First-principles data

According to r2SCAN, a cadmium substitutional on chromium in TaCr3Cu2S8 (R-3m, rhombohedral) (1 out of 6) (remark: not the ground state) has a mean density of states in a window of roughly ±0.4 eV centred on EF of 0.321 states/eV per atom, a spin polarization near EF of 46.15 %, a net spin magnetization integrated over the cell of 14.25 Bohr magnetons and a largest local spin magnetic moment μ_spin of 2.890 Bohr magnetons.

At the HSE06 level, neutral magnesium on the aluminum site (site 2 of 2) in Al2Rh4FeMg (P4/mmm, tetragonal) (32-atom supercell, referenced to the pure elements) (remark: doubtful: it includes the strain energy of another functional's geometry) shows a ΔEf of 1.63 eV.